formula, case, theory, remark, result
otherwise Cl-covered Ge(001)-2×1, "reaction AsH2C(CH3)3(g) → AsHC(CH3)3* + H* (dissociative adsorption) at the two atoms of one dimer (bare Ge and bare Ge), 2.56 nm² cell", RPBE//r2SCAN+rVV10, r2SCAN+rVV10 missed its lab check on barriers, activation barrier from the adsorbed state 0.97 eV; transition-state energy relative to the separated reactants 0.22 eV; reverse reaction barrier 0.77 eV
pristine α-quartz SiO₂(0001) reconstructed to close the surface with siloxane bridges, "reaction NH3 → NH2* + H* (dissociative adsorption), 1.44 nm² supercell", HSE06-D3(BJ)//r2SCAN+rVV10 with a ωB97M-V cluster correction, r2SCAN+rVV10 missed its lab check on barriers; another bond may react more easily; may be largely strain; the saddle may be that of another motion, E_a (from the adsorbed state) 2.26 eV; transition-state energy relative to the separated reactants 2.07 eV; reverse barrier height 0.36 eV; overall energy barrier (largest rise from any state to a subsequent one) 2.26 eV
Si(111) with a monolayer of Br (one on each outermost Si atom), "etch step (*Si)3SiBr + HF(g) → (*Si)2SiBrF + *SiH (HF breaking the Si-Si back bond), 1.15 nm² surface cell", r2SCAN+rVV10, this method missed its lab check on barriers; a higher saddle may lie on the way; other bonds change too, energy barrier from the adsorbed reactants to the transition state 2.62 eV; transition-state energy relative to the separated reactants 2.41 eV